Calculated properties

the reaction CH2CHCC* → CHCHCC* + H* on Mo(111) by RPBE//rev-vdW-DF2 → E$_{a}$ from the adsorbed reactant 0.70 eV
surface reaction NH$_{3}$_ads → NH$_{2}$_ads + H_ads on Ru(0001) with 5.9 × 10¹⁴ cm⁻² of preadsorbed NH, surface cell area 1.02 nm² by optB88-vdW//rev-vdW-DF2 (remark: the same calculation in rev-vdW-DF2 missed its lab check on clean surfaces' barriers) → E$_{a}$ from the adsorbed reactant 1.21 eV, transition-state energy relative to that on the clean surface, both referenced to the gas phase 0.18 eV